Computed values

RPBE + defect scattering theory predicts that the rearranged configuration of C initially on the Ca site in Al₄Ca (space group I4/mmm, No. 139) (remark: not checked against measurements; a host atom left its site as it relaxed; may depend on the cell's size) has a Δρ0,avg/c in the dilute limit of 76.6 μΩ cm per at.%.